According to r²SCAN, the trigonal CoPdNi₄(112̄0) surface (P3m1) (d_slab = 7.6 Å) has a net magnetization of 0.87 Bohr magnetons per atom.